Computed values

We ran DD-r2SCAN on interstitial Sc in diamond cubic Si [Fd-3m] (net spin 2 μB at charge +1 and 3 μB at charge 0) (remark: the spin is unsure; such values missed their lab check) and found that its vertical emission energy for radiative electron capture at charge state +1 is 0.22 eV, its vertical photoionization energy for electron emission from charge state 0 is 0.33 eV, its vertical transition energy for radiative hole capture, initial charge state 0 is 0.82 eV and its vertical photoionisation energy for hole release from charge state +1 is 0.92 eV.
When interstitial Al in MgO [Fm-3m] (charge +3, no free-carrier scattering, 1e20 defects/cm³) is calculated with HSE06 (partly with r2SCAN force constants) + T-matrix and Boltzmann transport (remark: the same calculation in r2SCAN missed its lab check on dopants that give free carriers; the defect's scattering is probably a little low), the k_L (T = 200 K) is 42.8 W m⁻¹ K⁻¹, the k_L (T = 400 K) is 25.6 W m⁻¹ K⁻¹ and the k_L (T = 600 K) is 18.1 W m⁻¹ K⁻¹.
We ran DFT-LDA on GaN (wurtzite), Zn content 16.7% and Si content 16.7% of cation sites ((0001) growth plane, 0% biaxial strain, one quasi-random Ga₃₂Zn₈Si₈N₄₈ simulation cell, free of domain walls) (remark: not checked against measurements) and found that its elastic constant C11 is 359 GPa, its elastic constant C12 is 138 GPa, its elastic constant C13 is 104 GPa, its elastic constant C33 is 402 GPa and its elastic constant C44 is 94 GPa.
When [MoCl₃(OH)(H₂O)₂](aq) (octahedral, S = 1) is calculated with ωB97M-V/SMD//B3LYP-D4 with no outer waters, the lowest Mo–Cl bond order (Wiberg) is 0.70, the Mo–Cl Wiberg bond index (highest value) is 0.71, the Mo–hydroxido Wiberg BO is 1.05, the min. Mo–O(aqua) Wiberg bond order (WBO) is 0.24 and the Mo–H₂O Wiberg bond order (highest value) is 0.28.